Computed values

| formula | space group | theory | calculated electronic band gap [eV] |
|---|---|---|---|
| Al7As2Sb5 | R3m | HSE06 | 1.06 |
| SrGeSSe | P4/mmm | HSE06 | 1.08 |